According to DFT-LDA, cubic C4 Si3 Sn1 (#215) (-3.6% strain along the [111] axis, no transverse cell relaxation) has a strain-induced change in total energy of 22.42 meV/atom and a uniaxial stress (+ tensile, − compressive) of -17.98 GPa.
At the MACE-MPA-0 (machine-learned potential) level, tetragonal Ba1 Mn2 Sb2 (#139) (uniaxial strain ∥ [110]: +1.2%) (remark: not the ground state) shows a strain-induced change in total energy of 0.475 meV/atom and a uniaxial stress (+ tensile, − compressive) of 0.480 GPa.
At the GGA-PBE level, monoclinic Pb2 S3 Se3 Sn4 (#10) ((001) biaxial strain, ε = +1.6%) shows a strain-induced change in total energy of 3.329 meV/atom and an average in-plane normal stress (+ tensile, − compressive) of 1.220 GPa.
At the MACE-MPA-0 (machine-learned potential) level, LaYSc2O6 (P-3m1) (-1% biaxial strain in the (0001) plane) shows a strain-induced change in total energy of 2.013 meV/atom and an average in-plane normal stress (+ tensile, − compressive) of -2.229 GPa.
According to MACE-MPA-0 (machine-learned potential), Co10B4CTe (I422) (-1% biaxial strain in the (001) plane) has a strain-induced change in total energy of 2.090 meV/atom and an average in-plane normal stress (+ tensile, − compressive) of -3.635 GPa.
According to PET-OMat-S (machine-learned potential), orthorhombic Mo1 N2 Nb1 (#25) (ε_biax = -3.6% in the (001) plane, all other strains zero) has a strain-induced change in total energy of 79.55 meV/atom and an average in-plane normal stress (+ tensile, − compressive) of -36.19 GPa.
At the GGA-PBEsol level, rhombohedral Ge1 Sb2 Se4 (#166) (ε_biax = +1.5% in the (0001) plane, all other strains zero) shows a strain-induced change in total energy of 3.739 meV/atom and an average in-plane normal stress (+ tensile, − compressive) of 1.594 GPa.
According to rigid-ion Morse (force field), brookite TiO2 (Pbca) (-4.5% biaxial strain in the (001) plane) has a strain-induced change in total energy of 57.27 meV/atom and an average in-plane normal stress (+ tensile, − compressive) of -19.68 GPa.
At the GGA-PBEsol level, CsCl-type cesium bromide ((110) biaxial strain, ε = +1.2%) shows a strain-induced change in total energy of 0.921 meV/atom and an average in-plane normal stress (+ tensile, − compressive) of 0.339 GPa.
At the PET-MAD-S 1.6 (machine-learned potential) level, orthorhombic Au1 Cu3 Sn4 (#51) ((001) biaxial strain, ε = +2%) shows a strain-induced change in total energy of 5.699 meV/atom and an average in-plane normal stress (+ tensile, − compressive) of 2.203 GPa.
At the PET-MAD-S 1.6 (machine-learned potential) level, tetragonal Li1 N2 P1 (#122) ((001) biaxial strain, ε = -1.5%) shows a strain-induced change in total energy of 2.054 meV/atom and an average in-plane normal stress (+ tensile, − compressive) of -2.403 GPa.
According to PET-OMAD-S+D3(BJ) (machine-learned potential), kesterite-type CZTSe (ε_biax = +1.5% in the (001) plane, all other strains zero) has a strain-induced change in total energy of 4.378 meV/atom and an average in-plane normal stress (+ tensile, − compressive) of 2.069 GPa.
According to DFT-LDA, rhombohedral yttrium orthoaluminate (YAlO3) (#167) ((0001) biaxial strain, ε = -2%) has a strain-induced change in total energy of 13.21 meV/atom and an average in-plane normal stress (+ tensile, − compressive) of -11.18 GPa.
At the PET-OMat-S (machine-learned potential) level, monoclinic Al3 In1 N8 Sc4 (#12) (uniaxial strain ∥ [100]: +0.5%) shows a strain-induced change in total energy of 0.204 meV/atom and a uniaxial stress (+ tensile, − compressive) of 1.224 GPa.
According to GGA-PBEsol, pre-perovskite lead titanate (#87) ((001) biaxial strain, ε = +1.5%) has a strain-induced change in total energy of 1.268 meV/atom and an average in-plane normal stress (+ tensile, − compressive) of 1.235 GPa.
At the GFN1-xTB (tight binding) level, zinc-blende GaN (F-43m) (-2.4% biaxial strain in the (001) plane) shows a strain-induced change in total energy of 7.139 meV/atom and an average in-plane normal stress (+ tensile, − compressive) of -3.752 GPa.
At the r2SCAN meta-GGA level, pyrochlore La2Ti2O7 (Fd-3m) (+3% biaxial strain in the (110) plane, other dimensions held) (remark: doubtful) shows a strain-induced change in total energy of 28.50 meV/atom.
At the GGA-PBE level, rhombohedral C2 N3 Nb5 (#166) (ε_biax = +1% in the (10-10) plane, all other strains zero) shows a strain-induced change in total energy of 4.411 meV/atom and an average in-plane normal stress (+ tensile, − compressive) of 6.519 GPa.
At the CHGNet 0.3.0 (machine-learned potential) level, orthorhombic Al1 Ba4 Fe1 Nb2 O12 (#38) (+4.5% strain along the [010] axis, no transverse cell relaxation) shows a strain-induced change in total energy of 17.20 meV/atom and a uniaxial stress (+ tensile, − compressive) of 8.581 GPa.
At the PET-MAD-S 1.6 (machine-learned potential) level, linnaeite (tricobalt tetrasulfide) ((001) biaxial strain, ε = +2%) shows a strain-induced change in total energy of 8.260 meV/atom and an average in-plane normal stress (+ tensile, − compressive) of 4.490 GPa.
At the GGA-PBEsol level, monoclinic In1 N4 Sc1 Y2 (#12) (uniaxial strain ∥ [001]: +2.4%) shows a strain-induced change in total energy of 5.944 meV/atom and a uniaxial stress (+ tensile, − compressive) of 5.972 GPa.
At the GFN1-xTB (tight binding) level, trigonal Ge5 Si1 Sn2 (#156) ((0001) biaxial strain, ε = -2.4%) shows a strain-induced change in total energy of 11.02 meV/atom and an average in-plane normal stress (+ tensile, − compressive) of -2.840 GPa.
According to PET-OMat-S (machine-learned potential), half-Heusler DyPtBi ((001) biaxial strain, ε = -0.75%) has a strain-induced change in total energy of 1.342 meV/atom and an average in-plane normal stress (+ tensile, − compressive) of -1.139 GPa.
At the GFN1-xTB (tight binding) level, orthorhombic C1 N4 Ti4 V1 (#71) (ε_biax = +1.6% in the (001) plane, all other strains zero) shows a strain-induced change in total energy of 8.636 meV/atom and an average in-plane normal stress (+ tensile, − compressive) of 8.812 GPa.
At the GGA-PBEsol level, orthorhombic Co2 Fe4 Ni1 Pt1 (#38) (-3.6% strain along the [100] axis, no transverse cell relaxation) (remark: doubtful) shows a strain-induced change in total energy of 15.76 meV/atom.
According to revPBE, a free-standing 2D crystal of Bi1 Nb1 S2 Se2 (+4.5% equibiaxial in-plane strain) has a strain-induced change in total energy of 27.62 meV/atom and an average in-plane stress (tensile positive) of 2.012 N/m.
At the GGA-PBEsol level, triclinic Hf3 O8 Zr1 (#1) (+2.25% shear, axes [010] and [001]) shows a strain-induced change in total energy of 1.810 meV/atom and a tangential stress of 2.257 GPa.
At the SCAN level, CuAu-ordered InGaSb2 (#115) (+2% strain along the [110] axis, no transverse cell relaxation) shows a strain-induced change in total energy of 2.280 meV/atom and a uniaxial stress (+ tensile, − compressive) of 1.234 GPa.
At the GGA-PBEsol level, Sn2Ge3SiN8 (Cm) (+1.5% biaxial strain in the (001) plane, other dimensions held) shows a strain-induced change in total energy of 7.865 meV/atom and an average in-plane normal stress (+ tensile, − compressive) of 7.603 GPa.
At the GGA-PBEsol level, a free-standing 2D crystal of boron nitride (BN) (+0.75% equibiaxial in-plane strain) shows a strain-induced change in total energy of 3.242 meV/atom and an average in-plane stress (tensile positive) of 2.606 N/m.
According to GGA-PBEsol, wurtzite AlAs (P63mc) (+3% biaxial strain in the (0001) plane) has a strain-induced change in total energy of 19.39 meV/atom and an average in-plane normal stress (+ tensile, − compressive) of 4.367 GPa.
At the PET-OMat-S (machine-learned potential) level, monoclinic Ge1 O4 Si1 (#5) ((001) biaxial strain, ε = +1.5%) shows a strain-induced change in total energy of 1.580 meV/atom and an average in-plane normal stress (+ tensile, − compressive) of 0.979 GPa.